| compound | system | method | remark | solute segregation energy, referenced to a substitutional site in bulk CuAl<sub>2</sub> (negative values favour segregation) [eV] |
|---|---|---|---|---|
| Pd-for-Al substitution at the (112)[1-10] symmetric tilt grain boundary in the θ phase CuAl<sub>2</sub> | substituting on the most compressed Al site, one solute atom per 0.83 nm² | r2SCAN | not checked against measurements | -0.75 |